Computed values

LAK on r2SCAN geometries gives a Zn atom (bonded to 4 O; 3.67 Å from the defect) at interstitial H (charge -1; as H on metal; nearest metals Ga at 1.7 Å, Zn at 1.7 Å, Ga at 3.0 Å, In at 3.3 Å and Ga at 3.4 Å) in InGaZnO4 in the amorphous state (remark: such values missed their lab check; a learned potential made the glass; the structure isn't a minimum in HSE06; usually not the lowest form at this charge) a quadrupole coupling C_Q of ⁶⁷Zn of 31.4 MHz.